- Li$_8$GeO$_6$ (P6$_3$cm), +1.5% uniaxial strain along [1-100]: DFT (LDA) m$_h$* (harmonic average over directions) 2.192 m_0, strain energy 0.804 meV/atom, uniaxial stress (tension positive) 1.960 GPa
- ScYbSi$_2$ (Amm2), +1.5% biaxial strain in the (100) plane: DFT-PBE longest Si–X distance (X = first-shell neighbor) 2.429 Å, strain along the (100) plane normal -0.656 %
- NaTi4BiO8 (R3m): SevenNet-0 (machine-learned potential) elastic modulus C$_{44}$ 12.24 GPa, Poisson's ratio (Voigt–Reuss–Hill average) 0.399, speed of sound (longitudinal, polycrystalline) 5.443 km/s, polycrystalline transverse sound velocity 2.235 km/s, θ$_D$ from the mean sound velocity 325.8 K
- AlRu$_2$Ta (P4/mmm), +2.25% shear strain between [100] and [001]: PET-OMAD-S (machine-learned potential) strain energy 2.620 meV/atom, shearing stress 2.590 GPa
- Co$_3$ScP$_2$ (P6/mmm): PET-OMat-S (machine-learned potential) enthalpy of formation -0.75 eV per atom
- PtZrS$_3$Se, freestanding sheet: HSE03 (remark: doubtful) ionisation energy 6.55 eV
- Ga4PAs3 (Amm2), on the lattice of In4PAs3: DFT-PBEsol (remark: without LO-TO splitting) maximum zone-center phonon frequency (no LO-TO splitting) 246 cm^-1
- Au$_3$Ca$_3$SbPAs (P$\bar{6}$): PBEsol+D3 (remark: doubtful) electronic DOS in a window of about ±0.2 eV centered on the Fermi energy 0.067 states/eV per atom
- GaSc$_2$YN$_4$ (I$\bar{4}$m2): PET-MAD-S 1.6 (machine-learned potential) softest optical mode frequency at q = 0 (negative if unstable) -155.2 cm^-1
- InB$_5$As$_6$ (Amm2): DFT (LDA) (remark: doubtful: it includes the strain energy of another functional's geometry) enthalpy of formation 0.61 eV per atom
- GeSc2SeTe3 (Imm2), at 1 GPa: DFT-r2SCAN volume 27.4 Å^3/atom
- TiZrPb$_2$O$_6$ (R3m): DFT-HSE06 calculated band gap E$_g$ 4.04 eV